DFT results

We ran harmonic transition-state theory on optB88-vdW//rev-vdW-DF2 on the elementary step Ni(PF3)4* → Ni(PF3)3* + PF3* on NiAl(110) with mixed Al/Ni termination (remark: the same calculation in rev-vdW-DF2 missed its lab check on barriers) and found that its lg(k_fwd/s⁻¹) at 200 °C is 1.1, its lg(k_fwd/s⁻¹) at 300 °C is 3.3, its lg(k_fwd/s⁻¹) at 400 °C is 4.9, its common logarithm of the rate constant of the back reaction in s⁻¹ per site, at 300 °C and unit coverages is -5.8 and its log10 of the reactive sticking coefficient at 300 °C is -9.2. When Mg replacing Cu in cuprite Cu2O is calculated with HSE06 hybrid DFT (remark: a further charge may be stable; this method missed its lab check), the maximum stable charge state, q_max is 1 e and the lowest value of q among the stable charge states is 0.00 e. When an isolated pair of neutral Ni and Kr atoms (lowest electronic state found, head-on collision, by centre-of-mass energy) is calculated with scalar-relativistic CCSD(T) (remark: not checked against measurements; less sure, as one determinant describes the pair poorly), the internuclear separation at closest approach for E = 1 eV is 2.055 Å. We ran ωB97M-V//ωB97X-D3(BJ) on gaseous CrH2 (name: chromium dihydride) (remark: spin-contaminated) and found that its energy change of the cation on relaxation from the neutral geometry (with rearrangement) is -2.43 eV. We ran harmonic transition-state theory on r2SCAN+rVV10//rev-vdW-DF2 on Al(CH3)3Br_ads + MoO2Br_ads → Al(CH3)2Br_ads + MoO2(CH3)Br_ads over Mo(321) (remark: the same calculation in rev-vdW-DF2 missed its lab check on barriers; the program warned about an electronic state; close to its periodic image, so may depend on the cell's size; the path may rise further; only an estimate, as no saddle converged; further bonds break past the saddle) and found that its log10(kf/s⁻¹) at 200 °C, per site at unit coverages is 8.1, its log10(kf/s⁻¹) at 300 °C, per site at unit coverages is 8.8, its log10(kf/s⁻¹) at 400 °C, per site at unit coverages is 9.3 and its common logarithm of the rate constant of the back reaction in s⁻¹ per site, at 300 °C and unit coverages is 1.3. We ran ωB97M-V/SMD//B3LYP-D4 on the second transition state in the aqueous oxidation of the Si-C bond of Si(OH)3-CH2SiH3 (a cluster model of SiC or SiCO) by H2O2 (3 further explicit waters, etchant at 1 mol/L, multistep oxidation; at this point: C-O forms, Si-C breaks, O-O breaks and H transfer) and found that its bond order (Wiberg) of the Si–C linkage to the departing fragment is 0.52, its partial charge on the central Si from IAO population analysis is 1.81 e and its partial charge on the leaving carbon from intrinsic atomic orbital analysis is -1.02 e. When Al on Ga's site in α-Ga2O3 in R-3c (neutral, averaged over directions) is calculated with r2SCAN + T-matrix and Boltzmann transport (remark: this method missed its lab check), the phonon thermal conductivity at 300 K and a defect density of 1 × 10¹⁷ cm⁻³ is 16.3 W/(m K), the lattice thermal conductivity at 300 K for a defect concentration of 1 × 10¹⁸ cm⁻³ is 16.3 W/(m K), the phonon thermal conductivity at 300 K and a defect density of 1 × 10¹⁹ cm⁻³ is 16.3 W/(m K), the κph (T = 300 K, N_def = 1 × 10²⁰ cm⁻³) is 15.9 W/(m K) and the phonon thermal conductivity at 300 K and a defect density of 1 × 10²¹ cm⁻³ is 13.5 W/(m K). When an O atom (bonded to 4 Zn; 3.12 Å from the defect) at interstitial H (charge +1; as a hydroxyl; nearest metals Zn at 2.6 Å, In at 2.7 Å, In at 2.7 Å, In at 2.9 Å and Zn at 2.9 Å) in amorphous In-Ga-Zn-O (In:Ga:Zn = 5:1:6) is calculated with LAK on r2SCAN geometries (remark: such values missed their lab check; a learned potential made the glass), the ¹⁷O NMR quadrupolar coupling parameter C_Q is 2.50 MHz. We ran r2SCAN meta-GGA on an O atom (bonded to 1 In and 3 Zn; 3.49 Å from the defect) at interstitial H (charge +1; as a hydroxyl; nearest metals Zn at 2.5 Å, In at 2.6 Å, In at 2.6 Å, Zn at 2.6 Å and Zn at 2.9 Å) in amorphous In-Zn oxide (In:Zn = 1:1) (remark: such values missed their lab check; a learned potential made the glass; includes a lasting rearrangement of the glass) and found that its ¹⁷O NMR quadrupolar coupling parameter C_Q is 3.39 MHz and its quadrupolar asymmetry parameter ηQ is 0.56. When the Ge-H cleavage reaction between the OH⁻ anion and SiGe in aqueous media (cluster model: Ge(SiH3)F2-H) (3 further explicit waters, etchant at 1 mol/L, associative path) is calculated with ωB97M-V/C-PCM//B3LYP-D4 (remark: this method missed its lab check; rough, as its top isn't a saddle; ωB97M-V's barriers for Ge and SiGe are far above those from measured etch rates), the ΔG‡ at 25 °C (maximum rise in G from the reactants or any prior minimum) is 121.2 kJ/mol and the lg(k/s⁻¹) per bond from Eyring theory at 25 °C and c(etchant) = 1 mol/L is -8.4. When C_As at the (111) intrinsic stacking fault in cubic indium arsenide InAs in F-43m, No. 216 (charge -1) is calculated with PBEsol on r2SCAN geometries (remark: not checked against measurements), the dopant segregation energy at the site closest to the fault plane, taken from the side of the polar fault with the lower dopant energy, negative values meaning segregation is favored is 0.039 eV and the minimum segregation energy over sites near the planar fault, for the side of the polar fault on which the defect has the lower energy, negative if bound to the fault is 0.010 eV. When near-interface oxygen vacancy in a-Al2O3/a-InGaZnO4 (0.4 Å into the amorphous Al2O3 from interface 2, total charge 0, reaction: the O vacancy + H2 → 2 H on its cations) is calculated with r2SCAN+rVV10 (remark: one path at one site in one model; the H2 is bound to the site; not checked against measurements), the transition-state energy relative to the isolated neutral site and gas-phase H2 is 1.20 eV and the final-state energy relative to the isolated neutral site and gas-phase H2 is 0.21 eV.